Computed values

GGA-PBEsol predicts that Cs2KYCl6 (space group Fm-3m, cubic) (lattice parameters set to Cs2KScCl6 values) (remark: without LO-TO splitting) has a highest zone-center phonon of 310 cm⁻¹.

r²SCAN predicts that LuAuSi (space group P63/mmc) (on the lattice of LaAuSi) has a density of states within about 0.2 eV of the Fermi level of 0.417 states/eV per atom, a Drude plasma energy (mean over directions) of 3.826 eV, a Drude plasma energy (in the basal plane) of 4.154 eV, a Drude plasma energy (along c) of 3.068 eV, a resistivity times mean free path, ρλ (mean over directions) of 19.16 10⁻¹⁶ Ω m² and a resistivity times mean free path, ρλ (in the basal plane) of 17.83 10⁻¹⁶ Ω m².

GGA-PBEsol gives Mg2CdZnO4 (space group I-42m, tetragonal) a lowest optical phonon at the zone centre (negative if imaginary) of 123.9 cm⁻¹, a mean electronic relative permittivity of 4.196, a mean lattice thermal conductivity at 300 K of 19.75 W/(m K), a lattice thermal conductivity across the c axis at 300 K of 22.33 W/(m K), a lattice thermal conductivity along the c axis at 300 K of 14.58 W/(m K) and a mean lattice thermal conductivity at 300 K with a single isotope of each element of 20.77 W/(m K).

r²SCAN predicts that Y10CuAu (space group I4/mmm) has a formation energy of -0.15 eV per atom.

r2SCAN+D3(BJ) predicts that Ge2SSe3 (space group Cm) (remark: without LO-TO splitting) has a highest zone-center phonon of 411 cm⁻¹.

r²SCAN gives In7P4As3 (space group R3m, rhombohedral) a density of 5.081 g/cm³, a mean distance to the nearest neighbour of 2.576 Å, a lattice constant a of 4.238 Å, a lattice constant c of 72.65 Å and a mean distance from the In site to its 4 nearest neighbours of 2.595 Å.

SevenNet-0 (machine-learned potential) gives SrMgPt2Al (space group I-4m2, tetragonal) (lattice parameters set to CaMgPt2Al values) (remark: without LO-TO splitting) a highest zone-center phonon of 308 cm⁻¹.

r²SCAN predicts that CsKSb2STe2Se (space group P1, triclinic) has a hole mass (harmonic mean over directions) of 2.747 m_e, a highest zone-centre vibration of the computed cell of 344.5 cm⁻¹ and an energy of mixing from K2Sb2STe2Se and Cs2Sb2STe2Se in the P1 structure of -4.511 meV/atom.